Simulation summary

- TaO2 [I41/a]: GGA-PBEsol density of states within about 0.4 eV of the Fermi level 0.157 states/eV per atom
- Mn3Si [Fm-3m, cubic], point defect Li_Si, 1-in-8 replacement: mBEEF (remark: doubtful: the cells may be in different spin or electronic states, so their differences needn't come from the stated change) density of states within about 0.4 eV of the Fermi level 0.625 states/eV per atom, spin polarisation near the Fermi level 27.90 %, net spin moment of the cell 54.38 μB, largest spin moment on one atom 3.308 μB